Calculated properties

Q: What does PET-OMat-S (machine-learned potential) give for Co2Ni (space group Cm) (+1% uniaxial strain along [001])?
A: The strain energy per atom is 0.739 meV atom⁻¹ and the σ (uniaxial, tension positive) is 2.199 GPa.

Q: What does PBE give for palladium (Pd)?
A: The crystal density is 11.54 g/cm³, the mean nearest-neighbor separation is 2.788 angstrom, the cell length a is 3.942 angstrom and the average nearest-neighbor distance at the 12-coordinate Pd site is 2.788 angstrom.
As measured, Pd (Fm-3m) has a density of 12.02 g/cm³ (wrought metal) and a = 3.891 Å (fcc, powder, 298 K, X-ray diffraction).